{"compound": "MgZnSi2O6", "space_group": "R3", "system": "-2.4% uniaxial strain along [11-20]", "method": "GGA-PBEsol", "lattice constant c [Å]": 13.76, "density [g/cm³]": 4.551, "mean distance to the nearest neighbour [Å]": 1.804, "shortest distance from Mg to its first shell of neighbours [Å]": 1.984, "longest distance from Mg to its first shell of neighbours [Å]": 2.212, "mean transverse strain [%]": 0.665}